Computed values

MnCrS4 (P2/m)
functional: r2SCAN+rVV10
electrons per atom (filled shells, Mn 3d): 5.3
band centre from the Fermi level (filled shells, Mn 3d): -3.41 eV
electrons per atom (filled shells, Cr 3d): 4.8
band centre from the Fermi level (filled shells, Cr 3d): -2.29 eV
electrons per atom (filled shells, S 3p): 4.5
band centre from the Fermi level (filled shells, S 3p): -2.95 eV

Hf2MoAg (P4/mmm)
functional: r2SCAN
permittivity at 633 nm (ε1): 1.1
permittivity at 633 nm (ε2): 17